First-principles data

* Ti2Cu3Ga (R-3m): DFT (PBEsol) magnetization M 0.45 Bohr magnetons per atom